Calculations on Cr_Nb in ferroelectric LN with r2SCAN with HSE06 band edges (remark: less sure for a partly filled d or f shell; a charge may not be stable; the host's gap is unsure; this method missed its lab check) yield a trap level Et − Ev (+/0) of 2.37 eV, a trap depth Ec − Et (+/0) of 2.66 eV, a trap level Et − Ev (0/-) of 2.50 eV, a trap depth Ec − Et (0/-) of 2.53 eV, a trap level Et − Ev (-/2-) of 2.68 eV and a trap depth Ec − Et (-/2-) of 2.35 eV.
With scalar-relativistic PBE0, we obtain for a single gas-phase pair of neutral Rh and Ag atoms (lowest electronic state found, relative to the separate atoms) (remark: not checked against measurements) an interatomic potential at 1.4 Å of 37.27 eV, an interatomic potential at 1.5 Å of 23.72 eV, an interatomic potential at 1.6 Å of 14.99 eV, an interatomic potential at 1.8 Å of 5.502 eV, an interatomic potential at 2 Å of 1.114 eV and an interatomic potential at 2.2 Å of -0.781 eV.
Calculations on dimethylbis(methylcyclopentadienyl)hafnium adsorbed on AlN(0001) fully covered by NH2 and NH3 in a 3:1 ratio, one per top Al site (1.00 nm² cell, gas at 10 Pa) with transition-state theory on optB88-vdW//r2SCAN+rVV10 (remark: not checked against measurements; the polar slab has an unscreened field) yield a log10 of the equilibrium site occupancy (fraction of sites) by the intact molecule at 250 °C, neglecting reactions of -5.3.
With PBEsol on HSE06 geometries, we obtain for Zr_Si-Va_O in alpha-quartz silicon dioxide (charge +1, spin 1/2, about C1 symmetry) (remark: this charge is never the stable one) an integrated spin density summed over all O sites of 0.28 electrons, an integrated spin density summed over all Si sites of 0.43 electrons and an integrated spin density summed over all Zr sites of 0.28 electrons.
Calculations on the dissociation of an isolated Si(O)HBr molecule into SiHBr and O⁻ upon capture of a free electron with PBE0-D3(BJ)//ωB97X-D3(BJ) (remark: not checked against measurements) yield a thermochemical onset at 0 K of 4.51 eV.
Calculations on the gas-phase oxidative addition Rh(C2H4)(acac) + SiH2Cl2 → Rh(SiH2Cl)(C2H4)(acac)Cl (acac: acetylacetonate) with transition-state theory with Eckart tunneling on ωB97M-V//ωB97X-D3(BJ) (remark: this method missed its lab check on rates; in ωB97M-V at 300 °C it's limited by collisions, so only an upper bound; overstated, as the saddle lies below the reactants; may be far slower at low pressure) yield a log10 of the fraction of collisions leading to reaction at 100 °C (high-pressure limit) of 0.0, a log10 of the fraction of collisions leading to reaction at 200 °C (high-pressure limit) of 0.0, a log10 of the fraction of collisions leading to reaction at 300 °C (high-pressure limit) of -0.1 and a log10 of the fraction of collisions leading to reaction at 400 °C (high-pressure limit) of -0.5.
With ωB97M-V//PBE0-D3(BJ), we obtain for the gas-phase reaction GaEt3(NCMe) → GaEt3 + MeCN (NCMe: acetonitrile) (remark: this method missed its lab check) an enthalpy of bond dissociation at 298 K of 44.5 kJ mol⁻¹, a Gibbs free energy change of the reaction at 298 K and 1 bar of 5 kJ mol⁻¹, a Gibbs free energy change of the reaction at 500 K and 1 bar of -25 kJ mol⁻¹ and a Gibbs free energy change of the reaction at 700 K and 1 bar of -54 kJ mol⁻¹.
With PBEsol + a Boltzmann size-effect model, we obtain for C40 niobium disilicide (space group P6222, no. 180) (averaged over orientations, single crystal with fully diffuse surfaces) (remark: not checked against measurements; its bulk resistivity comes from a calculation that missed its lab check) an electrical resistivity at T = 295 K for a square cross-section interconnect line with 5 nm width of 75.2 μΩ-cm, an electrical resistivity at T = 295 K for a square cross-section interconnect line with 10 nm width of 54.6 μΩ-cm, an electrical resistivity at T = 295 K for a square cross-section interconnect line with 20 nm width of 44.2 μΩ-cm and an electrical resistivity at T = 295 K for a square cross-section interconnect line with 50 nm width of 38.1 μΩ-cm.
Calculations on the reaction SiO* → O* + Si* on Co/Si-terminated CoSi(100) with rev-vdW-DF2 (remark: this method missed its lab check) yield a reaction barrier measured from the adsorbed reactant of 0.58 eV and a transition-state energy referenced to the vapor-phase reactant of -1.97 eV.
With scalar-relativistic Hartree-Fock, we obtain for an isolated pair of neutral Li and Si atoms (lowest electronic state found, relative to the separate atoms) (remark: not checked against measurements) an interatomic potential at 1.2 Å of 9.672 eV, an interatomic potential at 1.3 Å of 7.309 eV, an interatomic potential at 1.4 Å of 5.163 eV, an interatomic potential at 1.5 Å of 3.370 eV, an interatomic potential at 1.6 Å of 1.978 eV and an interatomic potential at 1.8 Å of 0.153 eV.
Calculations on one Mo atom on free-standing graphene with a six-atom hole (one ring) whose 6 rim atoms each carry one F with HSE06+rVV10 on r2SCAN+rVV10 geometries (remark: the same calculation in r2SCAN+rVV10 missed its lab check; a lower state that displaces an atom of the sheet isn't counted) yield a binding energy at the global-minimum site with respect to the free atom, positive if bound of 0.67 eV and a relative energy of the deepest site (zero: adatom on pristine sheet) of -0.40 eV.
Calculations on the gas-phase ion-pair dissociation e⁻ + C2F3I → CFICF⁺ (rearranged) + F⁻ + e⁻ (parent molecule: trifluoroiodoethylene) with ωB97M-V//ωB97X-D3(BJ) (remark: not checked against measurements) yield a thermochemical onset at 0 K of 11.04 eV.
With r2SCAN+rVV10, we obtain for pentakis(dimethylamido)tantalum adsorbed on a full inhibitor layer of acetylacetone (enol) (bound by Hacac → C5H7O2* + ½ H2; 2.7 per nm²), less one molecule per cell, on bare W(110) surface (1.48 nm² cell) (remark: not checked against measurements) a non-dissociative adsorption energy (negative if bound) of -1.11 eV.
Calculations on monoclinic ZrO2, space group P21/c, doped with scandium (6.25% of cation sites) and containing 1.56% compensating oxygen vacancies (clamped to the polar phase's (001) plane at +2% biaxial strain, in its own lowest orientation, one quasi-random Zr30Sc2O63 cell) with DFT-r2SCAN (remark: not checked against measurements) yield a shortest pseudocubic lattice parameter of 5.167 angstrom, an intermediate axis length of the pseudocubic unit cell of 5.172 angstrom and a long-axis lattice parameter of the pseudocubic cell of 5.382 angstrom.
Calculations on ion-pair production in the gas phase (e + Y(SiH3)Cl2 → YCl2⁺ + SiH3⁻ + e) with B2GP-PLYP-D3(BJ)//ωB97X-D3(BJ) (remark: not checked against measurements) yield a thermochemical onset at 0 K of 7.77 eV.
Calculations on O_i-O_i in β-trisilicon tetranitride (charge -2, on the N site with 3 Si at 1.73 to 1.74 Å, atom: O with 3 Si at 1.67 to 2.00 Å, part of the defect) with HSE06 ΔSCF on r2SCAN geometries (remark: such values missed their lab check) yield an O 1s core-level shift with respect to O_N in the +1 charge state of -4.48 eV.
With HSE06 ΔSCF on r2SCAN+rVV10 geometries, we obtain for a Zr atom (in C6H18N3Zr; bonded to 3 N, and to 2 O of the surface) of the adsorbed product of the step O-H* + Zr(NMe2)4 → O-Zr(NMe2)3* + HNMe2 on (-111)-oriented monoclinic HfO2 after surface hydroxylation (2.3 × 10¹⁴ terminal and 2.3 × 10¹⁴ bridging OH groups/cm²) (coverage 0.76 per nm²) (remark: not checked against measurements; the product may have lower forms; less sure for a transition metal in a compound) a core-level Zr 3d5/2 binding-energy shift (relative to Zr bonded to 4 N in gaseous Zr(NMe2)4) of 0.54 eV.
Calculations on an O atom (bonded to 2 Ga and 1 Zn; 3.81 Å from the defect) at an O vacancy (charge +2; the missing O was bonded to 1 In and 3 Zn; nearest metals Zn at 2.1 Å, In at 2.2 Å, Zn at 2.7 Å, Zn at 2.8 Å and Ga at 3.3 Å) in amorphous InGaZnO4 of low density (5.53 g/cm³) with LAK on r2SCAN geometries (remark: such values missed their lab check; a learned potential made the glass) yield a ¹⁷O NMR quadrupolar coupling parameter C_Q of 4.83 MHz.
Calculations on the reaction Mo(CO)6 → Mo(CO)5* + CO* (dissociative adsorption) on bare Pt(111) surface (1.07 nm² cell) with r2SCAN+rVV10 (remark: its electronic state is in doubt) yield a ΔZPE‡ (transition state minus adsorbed state) of -0.01 eV, a ZPE correction to the transition state energy, referenced to the separated reactants of 0.00 eV, a ΔE_ZPE of adsorption, prior to reaction of 0.01 eV and a zero-point vibrational contribution to the energy of reaction, with the separated reactants as the zero of energy and the product as the final state of -0.02 eV.
Calculations on the hydrogen-transfer step CH3CH2OH* + Me-amd* → CH3CH2O* + HMe-amd* over Ir(111) (HMe-amd: N,N'-dimethylacetamidine, Me-amd: N,N'-dimethylacetamidinate) with rev-vdW-DF2 yield a length of the breaking O-H bond in the transition state of 1.29 angstrom, a N···H distance in the TS geometry (bond making) of 1.21 angstrom, an absolute value of the transition-state imaginary frequency, frozen slab of 486 1/cm, a transition-state net Bader charge of the adsorbate of -0.23 e and a ZPE correction to the forward barrier of -0.09 eV.
With RPBE, we obtain for S_N in titanium mononitride (remark: not checked against measurements) a diagonal component of the isotropic elastic dipole tensor, P11 = P22 = P33 (positive for lattice expansion) of 19.1 eV.
With r2SCAN-D4//ωB97X-D3(BJ), we obtain for the gas-phase dissociative electron attachment e⁻ + Ti(NH2)(NMe2) → Ti(NH2) + NMe2⁻ (remark: not checked against measurements; a structure keeps a stray imaginary mode) a thermochemical onset at 0 K of 3.09 eV.
With HSE06 on r2SCAN geometries, we obtain for interstitial H (charge 0; as H on metal; nearest metals Zn at 1.7 Å, Zn at 1.8 Å, Ga at 2.9 Å, Ga at 3.0 Å and In at 3.1 Å) in amorphous In-Ga-Zn oxide (In:Ga:Zn = 1:4:1) (remark: not checked against measurements; a learned potential made the glass; the structure isn't a minimum in HSE06; this form is never the stable one in HSE06) an overall ESR hyperfine broadening from In, Ga and H nuclei (standard deviation σ) of 16.1 mT, a standard deviation of the complete electron paramagnetic resonance line shape from hyperfine coupling to all indium, gallium and hydrogen nuclei but the single largest contributor of 4.6 mT and a spin participation number divided by the number of atoms in the cell (N ≈ 170) of 0.037.
With r2SCAN+rVV10, we obtain for an inhibitor layer of butanoic acid (bound by nPrCOOH → C4H7O* + O* + ½ H2) on bare Mo(110) surface (1.54 nm² cell, 0.7 molecules per nm²) (remark: the first product reacted further) a mean surface-adsorbate C-Mo bond length of 2.26 angstrom, a mean surface-adsorbate O-Mo bond length of 2.23 angstrom, a mean net Bader charge of the largest adsorbed fragment per molecule of -1.16 e and a Δμ per cell vs. the uninhibited surface (positive for positive end outward) of 0.30 e Å.